Computed values

Crystal; Functional; Remark; Result
LaNbO₄(110) grown on Cu₂MgSiSe₄(010); r2SCAN+rVV10; -; "W_sep 0.544 J m⁻²; closest atomic contact across the interface 1.98 Å; interface dipole -1.19 eV"
Pd₃Sn(111) grown on WSe₂(0001); r2SCAN+rVV10; this method failed a lab check: work of separation; W_sep 0.789 J m⁻²
CaNb₂O₆(010) grown on MgTiO₃(011̄2), lattice match 2; r2SCAN+rVV10; -; "W_sep 1.84 J m⁻²; closest atomic contact across the interface 1.93 Å; interface dipole 0.669 eV"
Mg₂Si(111) grown on CaF₂(111); r2SCAN+rVV10; -; "W_sep 0.464 J m⁻²; closest atomic contact across the interface 2.05 Å; interface dipole 1.15 eV"